Calculated properties

Crystal  System  Theory  Remark  Result
interstitial F at the Σ5 (310)[001] symmetric tilt grain boundary in RuAl with the CsCl structure  lowest-energy site, one solute atom per 0.84 nm²  r2SCAN meta-GGA  -  smallest F-Al spacing around the F solute 1.72 angstrom; Bader charge of the fluorine solute -1.02 e; Voronoi polyhedral volume of the F solute atom 12.5 Å^3
interstitial F at the metastable form of the coincidence interface of Al-terminated θ-CuAl2(001) with N-terminated WC-type TaN(0001)  ground-state solute site, one solute per 1.08 nm² of interface, lattice-matched at 3:15 surface cells with a 15° twist, TaN strained by 0.1% and -3.7%  r2SCAN meta-GGA  an idealized interface, with no sites tried inside the TaN; the clean interface may be only metastable; a lower structure may exist  smallest F-Al spacing around the F solute 1.85 angstrom; smallest F-Cu spacing around the F solute 2.14 angstrom; Bader charge of the fluorine solute -0.96 e; Voronoi polyhedral volume of the F solute atom 14.2 Å^3
F in an interstitial site of the Σ3 (111)[1-10] symmetrical tilt boundary in CsCl-structured NiAl  lowest-energy site, one solute atom per 0.57 nm²  r2SCAN meta-GGA  -  smallest F-Al spacing around the F solute 1.94 angstrom; smallest F-Ni spacing around the F solute 2.56 angstrom; Bader charge of the fluorine solute -1.06 e; Voronoi polyhedral volume of the F solute atom 10.1 Å^3
F in an interstitial site at the commensurate NiAl(110)/low-quartz SiO2(0001) interface with O termination on the SiO2 side  ground-state solute site, one solute per 1.74 nm² of interface, lattice-matched at 15:8 surface cells with a 30° twist, SiO2 strained by 2.9% and 0.8%  r2SCAN meta-GGA  an idealized interface, with no sites tried inside the SiO2; the partner has distorted  smallest F-Al spacing around the F solute 1.82 angstrom; smallest F-O spacing around the F solute 2.42 angstrom; smallest F-Ni spacing around the F solute 2.49 angstrom; Bader charge of the fluorine solute -0.95 e; Voronoi polyhedral volume of the F solute atom 12.5 Å^3
interstitial F at the Σ11 (113)[1-10] symmetric tilt grain boundary in L12 Al3Sc  lowest-energy site, one solute atom per 1.11 nm²  r2SCAN meta-GGA  -  smallest F-Al spacing around the F solute 1.80 angstrom; smallest F-Sc spacing around the F solute 2.05 angstrom; Bader charge of the fluorine solute -0.98 e; Voronoi polyhedral volume of the F solute atom 13.9 Å^3